Computed values

Compound  Space group  Method  Formation energy [eV/atom]  measured
Ti2CuN  P63/mmc  r²SCAN  -0.99  -
La2CaSi2Te2  P-3m1  r²SCAN  -1.39  -
PdSrKH4  I4mm  r²SCAN  -0.36  -
Li2CN2  I4/mmm  r²SCAN  -0.71  -
RuCa2H6  Fm-3m  r²SCAN  -0.71  -
VUO5  Pbcm  r2SCAN+rVV10  -3.03  -
InMgCa  P-62m  r²SCAN  -0.41  -
VTa2N3  P3  r²SCAN  -1.29  -
Sc3CSb  Pm-3m  r²SCAN  -0.88  -
Ti3MgN4  Cmmm  r²SCAN  -1.77  -
GeClF  P21  r2SCAN+rVV10  -1.56  -
Ta4In2O11  R-3c  HSE  -2.52  -
MgCuAl  P-62m  r²SCAN  -0.14  -
OsOCl2  Immm  r²SCAN  -0.85  -
Ra3PdNH3  P63/m  r²SCAN  -0.46  -
RbBO2 (rubidium metaborate)  Fd-3m  DFT-LDA  -2.35  RbBO2 (R-3c): formation enthalpy = -971 kJ/mol, or -2.516 eV/atom (298 K)
Be3Ni4Ge  P4/mmm  r²SCAN  -0.31  -
AuBaSi  P-6m2  GGA-PBE  -0.60  -
PbGe2Se3  Ama2  r2SCAN+rVV10  -0.34  -
SnMgLi2  F-43m  r²SCAN  -0.40  -
TiLi2Cl6  P-31m  r2SCAN+rVV10  -2.00  -
Al2CaAs2  R-3m  r2SCAN+rVV10  -0.82  -
NaKCs  P4/nmm  r2SCAN+rVV10  0.04  -
Sn5AlSr2  P4/mmm  r²SCAN  -0.29  -
Zr3Co  Cmcm  r²SCAN  -0.14  -
CaSeO4  I41/a  r2SCAN+rVV10  -1.88  CaSeO4 (phase not stated): formation enthalpy = -265.25 kcal/mol (298 K)
KAlC2N4  I-42d  r²SCAN  -0.60  -
CsCl-type AgMg  -  r²SCAN  -0.21  formation enthalpy = -37 kJ/mol
Br2I2Cl2  P-1  HSE06+D3  -0.11  -
Pt3Cd  Cmmm  r²SCAN  -0.24  -
GaAsO4 (gallium(III) arsenate)  I-4  HSE  -1.58  GaAsO4 (P3121): formation enthalpy = -240.6 kcal/mol (298 K)
Pt5P2  C2/c  r²SCAN  -0.45  -